Calculations on the aqueous cleavage of the Si-O bond of SiH2(SiH3)-OH (a cluster model of silicon) by HF2⁻ (3 further explicit waters, etchant at 1 mol/L, associative path) with ωB97M-V/SMD//B3LYP-D4 (remark: this method missed its lab check) yield a largest free energy barrier at 25 °C measured from the reactants or any preceding minimum of 54.7 kJ/mol, a log₁₀(k_TST/s⁻¹) per bond (25 °C, [etchant] = 1 M) of 3.2 and a common logarithm of the per-bond second-order rate constant k_2 in L mol⁻¹ s⁻¹ (Eyring theory, 25 °C, infinite dilution) of 3.2. With PBE0-D3(BJ)//ωB97X-D3(BJ), we obtain for the dissociation of TeF₃ into TeF₂ and F in the gas phase (remark: not checked against measurements) a bond strength (BDE, 0 K) of 3.26 eV. With DFT-r2SCAN, we obtain for C on O's site next to interstitial H in monoclinic ZrO2 (space group P21/c) (in its lowest form at each charge) (remark: not checked against measurements) a lowest principal value of the elastic dipole tensor for q = -1, E_F = E_VBM (positive = expansive) of 5.5 eV, an intermediate principal value of the elastic dipole tensor (positive = expansive) for charge state -1, Fermi level at the VBM of 9.4 eV and a maximum principal elastic dipole, charge -1, E_F − E_VBM = 0 (positive for expansion) of 12.1 eV. With harmonic transition-state theory on RPBE//rev-vdW-DF2, we obtain for surface decomposition of SiHCl₃* to SiHCl₂* + Cl* on the Si termination of tetragonal-phase WSi₂(112) (remark: the reactant is unbound in this method, so this means little) a log10 k_fwd (s⁻¹) at 200 °C of 5.0, a log10 k_fwd (s⁻¹) at 300 °C of 6.2 and a log10 k_fwd (s⁻¹) at 400 °C of 7.1. With r2SCAN+rVV10, we obtain for pseudomorphic Fe on Au(110) (3 monolayers) (remark: two layers have merged into one denser, buckled layer) a work function of 4.25 eV, a shortest adlayer–Au(substrate) interatomic distance, first adlayer of 2.67 Å, a Bader charge per atom in the first layer of 0.38 e, a magnitude of the Hirshfeld spin population N↑ − N↓ per atom in the top layer of 3.12 μB and a surface d-band center vs. E_F, top layer of -1.24 eV. Calculations on a Ga atom (bonded to 4 O; 3.04 Å from the defect) at an O vacancy holding one H (charge -1; as H on metal; the missing O was bonded to 2 In and 1 Ga; nearest metals In at 1.8 Å, Ga at 2.1 Å, In at 2.4 Å, In at 3.5 Å and Ga at 3.5 Å) in amorphous InGaZnO4 (cooled at 270 K/ps) with LAK on r2SCAN geometries (remark: such values missed their lab check; a learned potential made the glass; it may ionize in a larger cell; metals trap two of the electrons, and in HSE06 such forms are almost never as stable as charge +1; the sign means little, as η is near 1) yield a ⁷¹Ga NMR quadrupolar coupling parameter C_Q of -15.1 MHz. With r2SCAN on r2SCAN+rVV10 geometries, we obtain for a C atom (in C4H12HfO4; bonded to 3 H and O; C-O 1.46 Å) of reacted Hf(OMe)4 (inserted into a surface Ge-Si bond) on Si₀.₅Ge₀.₅(100)-2×1 with 1 ML of H (one on every dimer atom) (coverage 0.82 per nm²) (remark: one random arrangement of the alloy; other products may be lower; less sure, as electrons probably drifted into a level that the hole pulls down) a C Bader charge (core-hole state, incl. hole charge) of -0.66 e and an adsorbate's uptake of Bader electrons in response to core ionisation (overstates the charge transfer) of 0.20. Calculations on Gd on the Si site in beta-trisilicon tetranitride (space group #176) (with the pure elements as reservoirs) with DFT-HSE06 (remark: the guest's 4f shell is frozen; not checked against measurements) yield an E_form (E_F at midgap) of 2.29 eV, an equilibrium charge state for a mid-gap Fermi level of -1 e, a formation energy E_f of the defect with charge 0 for a Fermi level at the top of the valence band of 4.05 eV and a formation energy E_f of the defect with charge -1 for a Fermi level at the top of the valence band of 5.18 eV. Calculations on (Al_Hf, V_O) defect pair at the 180° domain wall parallel to (100) in the polar orthorhombic Pca2₁ phase of HfO₂ (with the tetragonal pattern kept and the polar layers in register, charge +1, defect at (0, 0, 0) and (0.25, -0.25, -0.25) of the non-polar parent's cell, 3-fold O site, one defect per 51 Å² of wall, wall moving with oxygen staying in its cation tetrahedron) with PBEsol on r2SCAN+rVV10 geometries (remark: not checked against measurements; the wall slides freely from some places; the fixed cell favours places midway through a step; depends on the cell's width; uncorrected for its images' field, which can attract the wall) yield a maximum cumulative energy rise as the domain wall passes the defect, easier direction of 0.623 eV and an overall DW propagation barrier across the defect site (harder direction) of 0.985 eV. With r2SCAN+rVV10, we obtain for TiO₂ (structure type: anatase) ((001) film at +0.5% biaxial strain, space group I41/amd, the ideal anatase cell's axes a ≤ b) (remark: this method missed its lab check; r2SCAN+rVV10 missed a lab check of how strain shifts anatase's soft mode) a soft TO mode frequency for E ∥ a of 228 1/cm, a soft-mode frequency (E ∥ b) of 228 1/cm, a soft-mode wavenumber along c of 344 1/cm, a fractional soft-mode contribution to ε_ion along a of 0.86, a relative weight of the soft mode in the phonon part of the permittivity (E ∥ b) of 0.86 and a ratio of the soft-mode dielectric strength to the ionic permittivity along c of 1. With ωB97X-D3(BJ), we obtain for gaseous SiH2(CO) (name: carbonyldihydridosilicon) a Si Hirshfeld charge of 0.04 e, a charge on each hydrogen atom by Hirshfeld partitioning of -0.07 e and a CO ligand charge (Hirshfeld) of 0.10 e. With transition-state theory with Eckart tunneling on ωB97M-V//ωB97X-D3(BJ), we obtain for the gas-phase ligand exchange SiH2I2 + AlH3 → SiH3I + AlH2I (remark: not checked against measurements; overstated, as the saddle lies below the reactants) a log₁₀ reaction probability per collision (100 °C, high-pressure limit) of -5.2, a log₁₀ reaction probability per collision (200 °C, high-pressure limit) of -5.0, a log₁₀ reaction probability per collision (300 °C, high-pressure limit) of -4.9 and a log₁₀ reaction probability per collision (400 °C, high-pressure limit) of -4.7.